Ca2Ir4ZnGa3 in No. 115 by r2SCAN meta-GGA => density of states N(E) averaged over approximately E_F ± 0.4 eV 0.357 states/eV per atom
Ca3LaAu4 in No. 229, La_Au⁰, 32-atom cell by DFT (PBEsol) => density of states N(E) averaged over approximately E_F ± 0.4 eV 0.658 states/eV per atom
In4NP2As in Pmm2, C substituting for N, 1 in 4 by SG4 => density of states N(E) averaged over approximately E_F ± 0.4 eV 0.178 states/eV per atom
Fe3IrSi4 in R3 by optB88-vdW => density of states N(E) averaged over approximately E_F ± 0.4 eV 0.704 states/eV per atom, spin polarisation of the electronic states near the Fermi level 5.63 %, maximum atom-resolved spin moment 0.475 μB
Hf3Rh2Al3 in No. 189, Hf_Rh⁰, 24-atom cell by DFT (PBEsol) => density of states N(E) averaged over approximately E_F ± 0.4 eV 0.574 states/eV per atom
Sr5Ga2Bi in No. 69, Zn_Ga, 1 in 8 by rev-vdW-DF2 (remark: doubtful: the average over energy may be far from the value at the Fermi level itself, and can even change the other way) => density of states N(E) averaged over approximately E_F ± 0.4 eV 0.842 states/eV per atom
A15 V3Sn in No. 223, Mo_V, 1 in 24 by DFT-LDA => density of states N(E) averaged over approximately E_F ± 0.4 eV 1.358 states/eV per atom
Nb8RuAl3C4 in No. 44 by DFT (PBEsol) => density of states N(E) averaged over approximately E_F ± 0.4 eV 0.413 states/eV per atom
Rh3Zn in No. 139, Li_Zn, 1 in 8 by r2SCAN meta-GGA => density of states N(E) averaged over approximately E_F ± 0.4 eV 0.835 states/eV per atom
MgCo6P4 in No. 187 by r2SCAN-L => density of states N(E) averaged over approximately E_F ± 0.4 eV 0.582 states/eV per atom
NiAl2Ru2 in No. 83 by optB88-vdW => density of states N(E) averaged over approximately E_F ± 0.4 eV 0.654 states/eV per atom
ZrPdAg in No. 129, Hf_Zr, 1 in 8 by r2SCAN meta-GGA => density of states N(E) averaged over approximately E_F ± 0.4 eV 0.595 states/eV per atom
Cr3CAs in No. 63 by DFT (PBEsol) (remark: not the ground state) => density of states N(E) averaged over approximately E_F ± 0.4 eV 1.015 states/eV per atom, spin polarisation of the electronic states near the Fermi level -0.86 %, maximum atom-resolved spin moment 0.544 μB
TiCoNiZn in No. 119, Mn_Co, 1 in 8 by HSE12 => density of states N(E) averaged over approximately E_F ± 0.4 eV 0.278 states/eV per atom
CrPt6In in No. 123, Sn_In, 1 in 4 by HSE06 hybrid DFT => density of states N(E) averaged over approximately E_F ± 0.4 eV 0.562 states/eV per atom, spin polarisation of the electronic states near the Fermi level 40.01 %, net spin magnetisation per cell 7.994 μB, maximum atom-resolved spin moment 3.206 μB
Pd8Al7Ir in No. 1, middle pair by r2SCAN+SOC (remark: doubtful: the average over energy may be far from the value at the Fermi level itself, and can even change the other way) => density of states N(E) averaged over approximately E_F ± 0.4 eV 0.368 states/eV per atom
NiCu2Sn4 in R-3m by r2SCAN+rVV10 => density of states N(E) averaged over approximately E_F ± 0.4 eV 0.383 states/eV per atom
Hf3ZrS7Te in No. 6, S_i⁰, 24-atom cell by rVV10 => density of states N(E) averaged over approximately E_F ± 0.4 eV 0.170 states/eV per atom
CdO in Fm-3m, Lu substituting for Cd, 25% Lu by r2SCAN+rVV10 => density of states N(E) averaged over approximately E_F ± 0.4 eV 0.099 states/eV per atom
VMo7 in P4/mmm, Cr substituting for V, 1 in 4 by r2SCAN meta-GGA => density of states N(E) averaged over approximately E_F ± 0.4 eV 0.551 states/eV per atom
LaPdGeN in No. 129 by HSE06 hybrid DFT => density of states N(E) averaged over approximately E_F ± 0.4 eV 0.297 states/eV per atom
SnCoGe in F-43m, In substituting for Ge, 1 in 8 by HISS => density of states N(E) averaged over approximately E_F ± 0.4 eV 0.362 states/eV per atom
ordered Ba0.5Sr0.5Mg2 in No. 216 by M06-SX => density of states N(E) averaged over approximately E_F ± 0.4 eV 0.645 states/eV per atom
URhGa5 in No. 123, Ta_U, 1 in 4 by PBEsol+SOC (remark: doubtful) => density of states N(E) averaged over approximately E_F ± 0.4 eV 0.720 states/eV per atom, net spin magnetisation per cell 1.698 μB, maximum atom-resolved spin moment 1.302 μB, max. abs. orbital moment on a single atom 1.271 μB
Sr2CaZn9 in C2/m by r2SCAN+rVV10 => density of states N(E) averaged over approximately E_F ± 0.4 eV 0.431 states/eV per atom
Pd3SbO8 in No. 166 by OFR2 => density of states N(E) averaged over approximately E_F ± 0.4 eV 0.475 states/eV per atom
Nb4AlC2 in No. 63, Cd_Al, 1 in 4 by DFT (PBEsol) (remark: doubtful: it relaxed to a cell whose proportions differ from the given one's by over 8%) => density of states N(E) averaged over approximately E_F ± 0.4 eV 0.437 states/eV per atom
GeCSi6 in No. 35 by r2SCAN+rVV10 => density of states N(E) averaged over approximately E_F ± 0.4 eV 0.058 states/eV per atom
Sc3Pd12In in No. 123, Zn_Pd (site 4 of 5), 8.33% Zn by DFT (PBEsol) => density of states N(E) averaged over approximately E_F ± 0.4 eV 0.423 states/eV per atom
Mo7Ag in No. 12 by r2SCAN meta-GGA => density of states N(E) averaged over approximately E_F ± 0.4 eV 0.668 states/eV per atom
B8 aluminum arsenide by WC => density of states N(E) averaged over approximately E_F ± 0.4 eV 0.231 states/eV per atom
TiNb2Ga4 in No. 139, V_Ti⁰, 28-atom cell by HSE06 hybrid DFT => density of states N(E) averaged over approximately E_F ± 0.4 eV 0.335 states/eV per atom